First-principles data

At the r²SCAN level, 15R-zinc(II) sulfide (remark: doubtful: a label or description may not fit the structure that was computed) shows a lattice parameter a of 3.807 angstrom and a c-axis lattice parameter of 46.81 angstrom. In the lab, it shows a = 3.82, c = 46.8 Å (15R, hexagonal axes).
According to HSE, Lu2In3Ga3N8 (P3m1) (on the lattice of Sc2In3Ga3N8) has a computed bandgap of 1.8 eV.
At the PET-OMat-S (machine-learned potential) level, MgPd2Cu (Fm-3m) shows a formation energy of -0.5 eV per atom.
At the r²SCAN level, BaCaS2 (R-3m) (-0.8% biaxial strain in the (0001) plane) (remark: without LO-TO splitting) shows an ω_max(Γ) of 254 1/cm.